Calculated properties

crystal	symmetry	theory	volume [Å³ per atom]
PbIBr	Pnma	rev-vdW-DF2	34